Calculated properties

- trigonal HgBe3Se3Te (P3m1, #156): r2SCAN meta-GGA calculated band-gap energy 0.00 eV
- Mg6SnAl (P4/mmm), on the lattice of Mg6GaAl: r2SCAN+SOC calculated band-gap energy 0.00 eV